Calculated properties

KAu3Tl4 (P4/mmm) by r2SCAN meta-GGA => magnetization M 0.00 Bohr magnetons per atom
Sr15CaIn16O40 (P1) by r2SCANh => magnetization M 0.00 Bohr magnetons per atom